Simulation summary

Within DFT-PBEsol, the point defect P(S) in CoTeS₂ [No. 166] (7.14% P) (remark: doubtful: the cells may differ in a second way, such as a distortion that only some of them made, so their differences needn't come from the stated change) is found to have an average DOS within approximately ±0.4 eV of the Fermi level of 0.413 states/eV per atom. Within TPSS, the point defect Snᵢ[0] in TiSn₃S₈ [No. 166] (24-atom cell, from the pure elements) (remark: doubtful: it includes the strain energy of another functional's geometry) is found to have a formation energy of -0.5 eV.